Simulation summary

InSe, two-dimensional (2D) nanosheet; LDA; E_vac − E_VBM 6.2 eV
MgCuO2 (space group P-6m2, No. 187); PBEsol; volume 11 Å3/atom
WS2, sheet; optB88-vdW; CBM depth below vacuum 4.1 eV
SnS2, two-dimensional (2D) nanosheet, parallel-stacked bilayer, S on top of S; PBEsol+D3(BJ); theoretical bandgap energy 1.4 eV